Calculated properties

PBE0-D3(BJ)//ωB97X-D3(BJ) predicts that the gas-phase dissociative ionization e⁻ + Ir(NMe2)2 → Ir(NMe2)⁺ + NMe2 + 2 e⁻ (remark: not checked against measurements; a ground state's spin is unsure) has a thermochemical onset at 0 K of 10.61 eV.
ωB97M-V//ωB97X-D3(BJ) gives dissociative electron attachment to gas-phase SnClI2 yielding SnClI⁻ + I (remark: not checked against measurements) a thermochemical onset at 0 K of -0.95 eV.
r2SCAN-D4//ωB97X-D3(BJ) gives VF4⁺ formation from gas-phase VF5 (e⁻ + VF5 → VF4⁺ + F + 2e⁻) (remark: not checked against measurements) a thermochemical onset at 0 K of 13.30 eV.
PBE0-D3(BJ)//ωB97X-D3(BJ) predicts that the gas-phase reaction e + SnCl3(O2CH) → O2CH⁺ + SnCl3⁻ + e (ion-pair formation, rearranged cation) (remark: not checked against measurements) has a thermochemical onset at 0 K of 7.04 eV.